Simulation summary

compound	space group	case	theory	remark	result
amorphous Al2O3 film surface with an areal OH density of 7.2/nm²	-	reaction O-H* + HfCl4 → O-HfCl3* + HCl at a full inhibitor layer of butylphosphonic acid (bound by BuPO3H2 + OH* → PC4H10O3* + H2O; 5.4 per nm²), 1.11 nm² cell, gas at 10 Pa	transition-state theory on HSE06-D3(BJ)//r2SCAN+rVV10	not checked against measurements; from a constrained structure, not a true saddle; one patch of a glass that a learned potential made; the final products' energy is unknown; the reference layer relaxed to a lower form; the slab has a lower form; with estimated vibrations	log₁₀ of the net reaction rate per surface site (s⁻¹) at 150 °C, side reactions ignored -72.8; log₁₀ of the net reaction rate per surface site (s⁻¹) at 250 °C, side reactions ignored -58.9; log₁₀ of the net reaction rate per surface site (s⁻¹) at 350 °C, side reactions ignored -49.4
indium phosphide	F-43m	under a constant hydrostatic pressure of 4 GPa, in shear on (111) along [11-2], other stresses relaxed, stress and strain counted from the hydrostatic state	r²SCAN	-	shear-induced dilatation at 42% shear strain -6.5 %
zinc-blende GaP	F-43m	vacancy of P, in its lowest form at each charge	HSE06	not checked against measurements	Fermi level above EV at which the stable charge state changes between +1 and -1, for a hydrostatic volume change of -1.5% 1.112 eV; Fermi level above EV at which the stable charge state changes between +1 and -1, for a hydrostatic volume change of +1.5% 1.231 eV; defect level (+1/-1) above Ev with -2% biaxial strain in the (001) plane, in the energetically preferred orientation 0.830 eV; defect level (+1/-1) above Ev with +2% biaxial strain in the (001) plane, in the energetically preferred orientation 1.054 eV; ε(+1/-1) − E_VBM for the lowest-energy orientation under [110] uniaxial stress at -1% strain 1.071 eV; ε(+1/-1) − E_VBM for the lowest-energy orientation under [110] uniaxial stress at +1% strain 1.150 eV
the gas-phase reaction Zn(NMe2)(OH) → Zn(OH) + NMe2	-	-	CCSD(T)//PBE0-D3(BJ)	not checked against measurements	bond dissociation energy at 298 K (as an enthalpy) 300.5 kJ/mol
gaseous Se(NH2)2⁺	-	doublet, cation of: diamidoselenium	ωB97X-D3(BJ)	-	shortest Se–N bond length (central atom to ligand) 1.754 Å; longest center-to-ligand Se–N distance 1.784 Å; θ(N–Se–N) 96 degrees
elementary step NH2N* + * → NHN* + H* on Ni(111)	-	-	RPBE//rev-vdW-DF2	not checked against measurements	ΔrE for separately adsorbed species 0.21 eV
reduced-density amorphous InGaZnO4 (ρ = 5.24 g cm⁻³)	-	O atom (bonded to 1 In, 1 Ga and 1 Zn; 2.75 Å from the defect) at an O vacancy holding one H (charge -1; as H on metal; the missing O was bonded to 2 In, 1 Ga and 1 Zn; nearest metals Zn at 1.8 Å, Ga at 1.9 Å, In at 2.0 Å, In at 2.6 Å and In at 3.8 Å)	r²SCAN	such values missed their lab check; a learned potential made the glass; it may ionize in a larger cell; metals trap two of the electrons, and in HSE06 such forms are almost never as stable as charge +1	¹⁷O quadrupolar coupling constant C_Q 4.57 MHz; quadrupole asymmetry parameter η 0.48
diamond cubic Si	Fd-3m	Ge on Si's site next to N on Si's site, charge 0, spin 1/2, about C3v symmetry	HSE06	sensitive to the k-mesh	total spin population on the Ge atoms 0.51 electrons; total spin population on the N atoms 0.08 electrons; total spin population on the Si atoms 0.41 electrons
pair of neutral He and Ar atoms in vacuum	-	lowest electronic state found, head-on collision, by centre-of-mass energy	scalar-relativistic MP2	the same calculation in r2SCAN missed its lab check on noble gases' repulsion below 80 eV	minimum approach distance at an energy of 1000 eV 0.1906 Å; minimum approach distance at an energy of 3000 eV 0.0963 Å
the gas-phase abstraction RuF5 + SiCl3 → RuF4 + SiCl3F	-	-	CCSD(T)//ωB97X-D3(BJ)	the same calculation in ωB97M-V missed its lab check on transition metals' reaction enthalpies	298 K reaction enthalpy -416.3 kJ/mol
tantalum	Im-3m	randomly located carbon interstitial defects (C_i), 3.0 per 100 lattice sites	PBEsol	-	D_calc 16.9 g/cm3; volume change relative to the perfect crystal with the same number of lattice sites (uncertainty at least 0.5 percentage points) 1.4 %
the gas-phase reaction SrCl2 → SrCl + Cl	-	-	CCSD(T)//PBE0-D3(BJ)	not checked against measurements	bond dissociation energy at 298 K (as an enthalpy) 466.1 kJ/mol
Al0.67Sc0.33N:La (8.33 cat%), layered hexagonal structure with the layers fixed flat	-	clamped to the wurtzite phase's (0001) plane at +1% biaxial strain, one quasi-random Al28Sc16La4N48 cell	HSE06 on r2SCAN+rVV10 geometries	this method missed its lab check	calculated Eg (counting any defect levels) 2.15 eV
Ir(111) with adsorbed CH2NH	-	-	r2SCAN+rVV10//rev-vdW-DF2	the same calculation in rev-vdW-DF2 missed its lab check	adsorption energy E_ads (negative = bound) -2.17 eV; ΔEf (vs. CH4(g), NH3(g), H2(g)) 0.51 eV
reaction of NbF5 with HCl to form NbClF4 and HF in the gas phase	-	-	transition-state theory with Eckart tunneling on PW6B95-D3(BJ)//ωB97X-D3(BJ)	the same calculation in ωB97M-V missed its lab check on rates	base-10 logarithm of the limiting high-pressure rate constant k∞ in cm³ molecule⁻¹ s⁻¹ at 100 °C -17.6; base-10 logarithm of the limiting high-pressure rate constant k∞ in cm³ molecule⁻¹ s⁻¹ at 200 °C -16.6; base-10 logarithm of the limiting high-pressure rate constant k∞ in cm³ molecule⁻¹ s⁻¹ at 300 °C -15.9; base-10 logarithm of the limiting high-pressure rate constant k∞ in cm³ molecule⁻¹ s⁻¹ at 400 °C -15.4
SiO2 on Si0.75Ge0.25(001) coherently strained to Si	-	Si dangling bond (backed by two Si and one Ge, a centre of the Pb family) near the interface, 0.9 Å into the Si0.75Ge0.25 from interface 1, total charge 0, reaction: Si-H + H2O → Si-OH + H2	RPBE	one path at one site in one model; an end point may not be fully relaxed; not checked against measurements	relative energy of the transition structure (zero: neutral passivated defect alone + gaseous H2O) 1.93 eV; final-state energy EFS measured from the neutral passivated site and gas-phase H2O at infinite separation 0.20 eV